1. Ca2Mn(BO3)2 in C2/m: r2SCAN+U (remark: has imaginary modes) most negative phonon frequency -39 cm^-1, highest phonon frequency ω_max 1415 cm^-1, ωLO,max at Γ 1415 cm^-1
2. EuCuTeF in P4/nmm: DFT-r2SCAN (remark: has imaginary modes) most negative phonon frequency -27 cm^-1, highest phonon frequency ω_max 339 cm^-1, ωLO,max at Γ 339 cm^-1
3. monoclinic Ag2ZrF7 in C2/c, monoclinic: DFT-r2SCAN (remark: has imaginary modes) most negative phonon frequency -24 cm^-1, highest phonon frequency ω_max 537 cm^-1, ωLO,max at Γ 537 cm^-1
4. monoclinic BaTiGeO5 in C2/c, monoclinic: DFT-r2SCAN (remark: has imaginary modes) most negative phonon frequency -167 cm^-1, highest phonon frequency ω_max 848 cm^-1